Calculated properties

We ran DFT (PBEsol) on a neutral V_Cu center in CaCu4Mg8 in C2/m (pure-element reservoirs, 26-atom supercell) and found that its ΔEf is 1.07 eV. When the (100) face of NiRh in I4_1/amd (thickness t = 7.2 Å) is calculated with HSEsol (remark: doubtful: a missing or small moment may come from starting with too little spin, or none), the electronic DOS in a window of about ±0.2 eV centered on the Fermi energy is 0.884 states/eV per atom. When the (010) face of K2PbSSe in P2_1/m (thickness t = 4.3 Å) is calculated with optB88-vdW, the electron affinity (EA) is 1.35 eV. When a neutral V_Al center in Al3RuTi2 in P6_3/mmc (36-atom simulation cell) is calculated with DFT (PBEsol), the electronic DOS in a window of about ±0.4 eV centered on the Fermi energy is 0.960 states/eV per atom. When the (010) face of Cd2HgSSe2 in Cmc2_1 (thickness t = 11.0 Å) is calculated with DFT (PBEsol), the computed lowest direct bandgap is 0.917 eV. We ran optB88-vdW on the (11-20) face of C3Nb2VW in R3m (thickness t = 7.7 Å) (remark: doubtful: it includes the strain energy of another functional's geometry) and found that its surface energy γ is 3.07 J m⁻². When a neutral V_Ge center in GeO8SiSn2 in P2/m (48-atom simulation cell) is calculated with DFT (PBEsol), the mean outward relaxation of the nearest neighbours around the defect is 0.137 Å and the largest host-atom relaxation distance is 0.241 Å. When a neutral Ni_As center in AsBiNiO5 in P-1 (pure-element reservoirs, 32-atom supercell) is calculated with hybrid DFT (HSE06), the ΔEf is 5.33 eV. We ran DFT (PBEsol) on Rb2BaCd2Se4 in C2/m and found that its ΔEf is -1.13 eV/atom. When a Ru_Ir center in Ir2Si3Ti3 in Cmcm (1 in every 12 substituted) is calculated with DFT (r2SCAN), the electronic DOS in a window of about ±0.4 eV centered on the Fermi energy is 0.615 states/eV per atom. Experiment gives undoped SnO2 (tetragonal, P42/mnm) a band gap of 3.54 eV (300 K). We ran DFT (r2SCAN) on Si substituting for O in pyrite-type SnO2 in Pa-3 (1 in 16) and found that its computed largest Eg near the Fermi energy is 1.008 eV and its computed electronic gap between occupied and empty levels is 0.520 eV. We ran PET-OMat-S (machine-learned potential) on a neutral V_Y center (site 1 of 2) in Cu4Si2Y3 in C2/m (pure-element reservoirs, 27-atom supercell) and found that its ΔEf is 3.69 eV. When the (110) surface of ScHfCuGa in F-43m (4.6 Å film) is calculated with DFT (PBEsol), the surface energy γ is 1.54 J m⁻². We ran HSE03 on a S_O center in uranium oxytelluride in P4/nmm (1 in every 8 substituted) and found that its total magnetic moment per cell is 16.34 μ_B and its highest spin moment of any atom is 1.709 μ_B. When Al2AsIn2P3 in Cm is calculated with DFT (r2SCAN), the a-axis lattice constant is 13.50 Å, the cell parameter along the b axis is 4.052 Å and the length of lattice vector c is 7.017 Å. We ran rev-vdW-DF2 on a freestanding sheet of F8MgNi3 in R-3m (layer count 2) and found that its electron affinity (EA) is 6.05 eV. We ran hybrid DFT (HSE06) on Pt2NiZn in I4/mmm (remark: doubtful: it includes the strain energy of another functional's geometry) and found that its ΔEf is -0.56 eV/atom. We ran DFT (PBEsol) on a neutral V_Rh center in Ag2InRh in P4/mmm (32-atom simulation cell) and found that its electronic DOS in a window of about ±0.4 eV centered on the Fermi energy is 0.308 states/eV per atom. We ran MS2 on V3W5 in Im-3m and found that its electronic DOS in a window of about ±0.4 eV centered on the Fermi energy is 0.646 states/eV per atom. We ran HSE12 on Cu2HgSnSeS3 in Cm (remark: doubtful: it includes the strain energy of another functional's geometry) and found that its formation energy referenced to the I-42m phases of Cu2HgSnSe4 and Cu2HgSnS4 is 3.170 meV/atom. We ran optPBE-vdW on ordered Nb2W2.5Mo0.5 in P4/mmm and found that its computed bandgap is 0.00 eV. We ran DFT (PBEsol) on a neutral V_Al center (site 3 of 3) in ordered Al0.75Ga0.25N in P3m1 (pure-element reservoirs, 32-atom supercell) (remark: doubtful) and found that its ΔEf is 9.47 eV. When the (10-10) surface of Hf3Pt2NiAl3 in P-62m (18.3 Å film) is calculated with hybrid DFT (HSE06) (remark: doubtful: it includes the strain energy of another functional's geometry), the surface energy γ is 2.25 J m⁻². We ran DFT (r2SCAN) on In substituting for Mg (site 2 of 2) in Mg2ZnS3 in Cc (1 in 12) and found that its total magnetic moment per cell is 1 μ_B and its highest spin moment of any atom is 0.247 μ_B.